DFT results

| formula | space group | theory | result |
|---|---|---|---|
| Zn<sub>11</sub>Mg<sub>3</sub>O<sub>14</sub> | R3 | r2SCAN+rVV10 | atomic volume 9.6 Å^3/atom |
| Cd<sub>3</sub>Cs<sub>2</sub>S<sub>4</sub> | Ibam | r2SCAN+rVV10 | shear modulus G 14 GPa; elastic modulus 37 GPa |
| Li2Mg(CO3)2·2H2O | P21/c | r2SCAN+rVV10 | ρ<sub>calc</sub> 2.34 g/cm^3; decomposition energy (negative if stable) 38 meV/atom; cohesive energy E<sub>c</sub> 4.82 eV/atom |
| W<sub>5</sub>Ge<sub>3</sub> | I-4m2 | DFT-r2SCAN | atomic volume 17.0 Å^3/atom |